Task: estimate the r2SCAN result for SrPd₄SnAs₂ (P4/mmm).
Answer: occupation n_4s per As atom 1.7, normalized first moment of the occupied As 4s projected density of states about E_F -11.66 eV, occupation n_4p per As atom 3.8 and normalized first moment of the occupied As 4p projected density of states about E_F -3.87 eV

Task: estimate the r2SCAN result for Ti₂MnB₂ (P4/mbm).
Answer: G 196 GPa, modulus of elasticity 462 GPa, Poisson's ratio 0.18, density 5.54 g/cm3, inverse volume compressibility 238 GPa and universal elastic anisotropy (A_U) 0.08

Task: estimate the r2SCAN result for LaNiPdGa₂ (P4/nmm).
Answer: occupation n_5d per La atom 2.1, normalized first moment of the occupied La 5d projected density of states about E_F -2.52 eV, occupation n_4f per La atom 0.2, normalized first moment of the occupied La 4f projected density of states about E_F -1.71 eV, occupation n_3d per Ni atom 8.9 and normalized first moment of the occupied Ni 3d projected density of states about E_F -1.80 eV

Q: What does r2SCAN give for MnFe₂InC (C2/m)?
A: The Mn 3d PDOS at E_F (states/eV/Mn atom) is 0.49, the Fe 3d PDOS at E_F (states/eV/Fe atom) is 0.51, the In 5s PDOS at E_F (states/eV/In atom) is 0.017, the In 5p PDOS at E_F (states/eV/In atom) is 0.18 and the C 2p PDOS at E_F (states/eV/C atom) is 0.074.

Q: What does r2SCAN give for La₃Co₂Sn₇ (Cmmm)?
A: The ⟨μ_spin(Co)⟩ including induced moments is 0.71 Bohr magnetons.

Task: estimate the r2SCAN+rVV10 result for C5H9BCl3CuNO3 (Cc).
Answer: convex hull distance ΔE_hull 155 meV/atom, cohesive energy of the solid 4.46 eV atom⁻¹ and density 2.05 g/cm3

Q: What does HSE06 give for PuCm2O6 (P-3m1)?
A: The calculated band gap in one spin channel is 4.66 eV.

Task: estimate the r2SCAN result for DyNi₂Si₂ (I4/mmm).
Answer: unscreened Drude plasma energy 5.11 eV, smallest principal Drude plasma energy ħω_p 4.61 eV, lowest-energy plasmon 17.04 eV, plasmonic FOM (−Re ε/Im ε) at 633 nm 0.16, solar absorptance at zero transmittance 42 % and visible light transmission (VLT) through a 10 nm film 43 %

Q: What does r2SCAN+rVV10 give for elpasolite Cs₂LiGdBr₆?
A: The cell volume per atom is 33 Å^3/atom.

Task: estimate the r2SCAN result for SrRuIrO₆ (P312).
Answer: net magnetic moment μ 0.0 μB per atom

Task: estimate the r2SCAN+rVV10 result for Rb₄BrClF₂ (Imma).
Answer: electron effective mass along b 0.43 mₑ, m_e* along c 0.44 mₑ and electron effective mass along a 0.44 mₑ

Task: estimate the r2SCAN result for ScZn₁₁Ga (C2/m).
Answer: occupation n_3d per Sc atom 2.4, normalized first moment of the occupied Sc 3d projected density of states about E_F -1.73 eV, occupation n_3d per Zn atom 10, normalized first moment of the occupied Zn 3d projected density of states about E_F -8.04 eV, occupation n_4s per Ga atom 1.5 and normalized first moment of the occupied Ga 4s projected density of states about E_F -7.67 eV

Task: estimate the r2SCAN result for Sr₂YCu₃O₆ (P4/mmm).
Answer: electron effective mass for density of states calculations 2.2 mₑ, conduction band effective density of states N_c at room temperature 8e+19 per cm³, energy separation to the next conduction band of the same spin 0.00 eV, effective mass of a hole (m*_h) 0.67 mₑ, hole DOS effective mass 3.3 mₑ and effective density of states for holes at room temperature 1.5e+20 per cm³

Task: estimate the r2SCAN+rVV10 result for KICl2 (P21/c).
Answer: convex hull distance ΔE_hull 0.0 meV/atom, cohesive energy of the solid 2.56 eV atom⁻¹, density 3.06 g/cm3 and formation energy with SOC -1.309 eV atom⁻¹

Task: estimate the r2SCAN result for TaCuZn₂ (P4mm).
Answer: N(E_F) with SOC 0.39 per eV per atom and cohesive energy including spin-orbit coupling 3.63 eV atom⁻¹

Q: What does HSE06 give for C₄H₈ClF₂NO₂ (P2₁/c)?
A: The calculated bandgap is 6.2 eV.